DFT results

compound, symmetry, case, functional, remark, result
β-trilithium tantalate, C2/c, H interstitial defect, DD-RSH-CAM, -, trap level Et − Ev (+/-) 5.87 eV; trap depth Ec − Et (+/-) 2.07 eV
AgCd₂AlS₄, I4̄2m, "Al vacancy, in the growth regime where the defect forms most readily", r2SCAN with HSE06 band edges, further charges may be stable, "formation energy (charge +3, Fermi level at VBM) 0.97 eV; formation energy (charge +2, Fermi level at VBM) 1.26 eV; formation energy (charge +1, Fermi level at VBM) 1.77 eV; formation energy (charge 0, Fermi level at VBM) 2.58 eV; formation energy (charge -1, Fermi level at VBM) 3.80 eV; formation energy (charge -2, Fermi level at VBM) 5.72 eV"
PdSi₂(100) surface, Cmce, terminated by Pd over 2 Si, r2SCAN meta-GGA, -, work function φ 4.14 eV
Ba₂PtZrO₆, Fm3̄m, "Al substituting for Zr, in the growth regime where the defect forms most readily", r2SCAN with HSE06 band edges, further charges may be stable, midgap formation energy 1.00 eV
PtP2O6, Pmna, Pt vacancy, r2SCAN with HSE06 band edges, further charges may be stable, number of unpaired spins in charge state -1 1; number of unpaired spins in charge state -2 0.00
Sr₂RhSbO₆(101̄) surface, P2₁/c, terminated by 2 O over O, r2SCAN meta-GGA, -, surface energy 1.51 J m⁻²
Bi3SbTe6, R-3m, "Bi vacancy, in the growth that favours it most", r2SCAN+rVV10 with HSE06 band edges, -, midgap formation energy 0.71 eV
InGa₃N₄, Cm, "N-on-Ga antisite, site at 0.5 0 0.5, multiplicity 2, Wyckoff letter a", r2SCAN with HSE06 band edges, further charges may be stable, number of unpaired spins in charge state +2 0.00; number of unpaired spins in charge state +1 1; number of unpaired spins in charge state 0 0.00
kesterite Ag2ZnGeS4, I-4, N on S's site, HSE06 hybrid DFT, -, trap level Et − Ev (0/-) 0.62 eV; trap depth Ec − Et (0/-) 1.54 eV
antimony sesquioxide (Sb₂O₃), Pccn, Mg substituting for Sb, r2SCAN with HSE06 band edges, further charges may be stable, number of unpaired spins in charge state 0 1; number of unpaired spins in charge state -1 0.00
Zr₅Se₈, Cm, -, r2SCAN+rVV10, -, ΔEf -1.52 eV atom⁻¹
ErMoO₄F, P2₁/c, "S substituting for F, in the growth regime where the defect forms most readily", r2SCAN with HSE06 band edges, further charges may be stable, "formation energy (charge +3, Fermi level at VBM) -5.21 eV; formation energy (charge +2, Fermi level at VBM) -2.81 eV; formation energy (charge +1, Fermi level at VBM) -0.51 eV; formation energy (charge 0, Fermi level at VBM) 2.62 eV; formation energy (charge -1, Fermi level at VBM) 5.75 eV"
zinc monoxide (ZnO), -, Mg substituting for Zn adjacent to F substituting for O, PBE0, -, Eb (positive if bound) for (F_O–Mg_Zn)⁺ from F_O⁺ + Mg_Zn⁰ 0.06 eV
SiGe, -, "diffusion of interstitial Hf, ordered zinc-blende, q=0, unpaired electrons: 2", r2SCAN meta-GGA, "If the spin changes on the way, to 0 unpaired electrons, the barrier in HSE06 could be as low as 1.75 eV", 3D migration barrier 1.89 eV
BaZrGeO₅(130) surface, C2/c, "terminated by 2 O over O, from the bulk band edges", r2SCAN meta-GGA, -, electron affinity (EA) 2.48 eV
Hg2BeTe3, Cmc21, "F on Te's site, site 8b at 0.15 0.19 0.39, in the growth that favours it most", r2SCAN+rVV10 with HSE06 band edges, -, "formation energy (charge +1, Fermi level at VBM) 1.36 eV; formation energy (charge -1, Fermi level at VBM) 2.41 eV; formation energy (charge -2, Fermi level at VBM) 3.81 eV; formation energy (charge -3, Fermi level at VBM) 4.94 eV"
bixbyite In2O3, Ia-3, "Co on In's site, site 8a at 0 0 0", HSE06 hybrid DFT, further charges may be stable, trap level Et − Ev (+/0) 1.04 eV; trap depth Ec − Et (+/0) 1.56 eV; trap level Et − Ev (0/-) 1.86 eV; trap depth Ec − Et (0/-) 0.73 eV
CdGa₄As₄Se, R3m, F substituting for Se, r2SCAN with HSE06 band edges, further charges may be stable, emission FWHM at room temperature for hole capture in charge state -1 0.26 eV
rubidium chloroplatinate (Rb₂PtCl₆), Fm3̄m, Pt interstitial, r2SCAN+rVV10 with HSE06 band edges, further charges may be stable, trap level Et − Ev (0/-) 2.40 eV; trap depth Ec − Et (0/-) 0.76 eV; trap level Et − Ev (-/2-) 2.73 eV; trap depth Ec − Et (-/2-) 0.43 eV
Er(OH)₂Cl(101̄) surface, P2₁/m, "terminated by Cl (out of OCl) over Er, O (out of OCl) and H", r2SCAN+rVV10, 4f levels left out, energy of filled surface states above the top of the valence band 0.45 eV; mean in-plane tensile surface stress 0.9 N/m
2H-zinc monoselenide, -, "diffusion of interstitial Zn, ion charge: 2, path: the easiest", r2SCAN on a learned potential's paths, -, Em 0.12 eV
Cu2NiMn3O8, R-3m, "(01-12) surface, ending in Cu over Mn2O4, from the bulk band edges", r2SCAN meta-GGA, -, ionization potential 4.88 eV
InPS₄, I4̄, self-trapped hole (STH), r2SCAN meta-GGA, -, trapping energy E_trap 0.07 eV; energy level above the valence band maximum 0.85 eV; lattice distortion energy 0.78 eV
SrCu₂O₄, I4₁/a, Cu interstitial, r2SCAN with HSE06 band edges, further charges may be stable, trap level Et − Ev (3+/2+) 0.11 eV; trap depth Ec − Et (3+/2+) 2.21 eV; trap level Et − Ev (2+/+) 1.23 eV; trap depth Ec − Et (2+/+) 1.08 eV; trap level Et − Ev (+/-) 2.09 eV; trap depth Ec − Et (+/-) 0.22 eV